Q: What does r2SCAN+rVV10 give for the reaction O-W(NtBu)2(NMe2)* + H2O → O-W(NtBu)2(OH)* + HNMe2 (co-reactant's ligand exchange; following O-H* + W(NtBu)2(NMe2)2 → O-W(NtBu)2(NMe2)* + HNMe2; the grafted W is bonded to one O of the surface) on hydroxylated α-cristobalite SiO2(101) with 4.9 single silanols per nm² (lateral cell area of 1.63 nm²)?
A: The length of the newly formed W-O bond in the product is 1.99 Å and the length of the newly formed H-O bond in the product is 0.96 Å.